Simulation summary

crystal  space group  case  functional  remark  result
Ca₂CdO₃  -  (001)-oriented film, parent-cubic {110} orientation, with a thickness of about 10 Å  PBEsol+D4  -  calculated smallest direct gap 1.536 eV
Pd5Ag4Zn  P4/mmm  (110) surface, 6.0 Å film  HSE12  -  DOS within ~0.2 eV of E_F 0.269 states/eV per atom
(100) PtNi₆Zn₂ surface  C2/m  film 15.1 angstroms in thickness  HISS  -  DOS within ~0.2 eV of E_F 0.187 states/eV per atom; spin polarisation near the Fermi level -2.99 %; largest local magnetic moment (spin contribution) 0.998 μB
(010) MgTi₅N₆ surface  C2/m  film 13.4 angstroms in thickness  HSE12s  -  workfunction 3.15 eV
ScHfRhZn  F4̄3m  Ag substitutional on Rh, 1-in-8 replacement  MS-PBEl  -  DOS within ~0.4 eV of E_F 0.652 states/eV per atom
(101) scandium monogermanide surface  I4₁/amd  film 7.6 angstroms in thickness  DFT-r2SCAN  -  surface energy σ 1.44 J m-2
La₃Ag₅Zn₆  C2/m  neutral La vacancy defect (18-fold site), relative to the pure elements, supercell of 28 atoms  DFT-HSE06  doubtful: it includes the strain energy of another functional's geometry  defect formation energy 2.55 eV
(010) TaPt₂ surface  Immm  film 9.8 angstroms in thickness  DFT-HSE06  -  workfunction 4.72 eV
Sr₂Cu₄SnGe₃  P4̄m2  -  DFT-r2SCAN  -  a 4.288 Å; c 10.47 Å
ScSb₃Se₄Te₂  Cm  -  r2SCAN+D3(BJ)  -  conduction-band effective mass 0.25 m0
Ta₅V₅Ge₆  Amm2  -  r2SCAN+SOC  -  DOS within ~0.4 eV of E_F 0.582 states/eV per atom
Pt₉Ag₂Au₄  P1̄  -  SOGGA  doubtful: it includes the strain energy of another functional's geometry  energy relative to the composition-weighted average of Pt₃Au₂ and Pt₃Ag₂ in their R3̄m forms -9.548 meV per atom
VMo  Fd3̄m  -  HSE12s  -  calculated electronic band gap 0.00 eV
TiAg₄  I4/m  -  EAM (force field)  -  G_Hill 31.04 GPa; Hill-averaged Young's modulus 84.72 GPa; elastic stiffness c11 137.2 GPa; elastic stiffness c12 81.48 GPa; elastic stiffness c13 94.55 GPa; elastic stiffness c33 124.9 GPa
Zr₄C₂SbS  P6̄m2  neutral Zr vacancy defect (site 2 of 2), periodic cell with 32 atoms  DFT-HSE06  -  DOS within ~0.4 eV of E_F 0.313 states/eV per atom
Fe₇Ir  I4/mmm  -  DFT-PBEsol  -  a 4.020 Å; c 11.44 Å